Hg₂CdSTe₂ (#44), (100) facet, d_slab = 8.9 Å by DFT (PBEsol) → E_vac − E_CBM 4.59 eV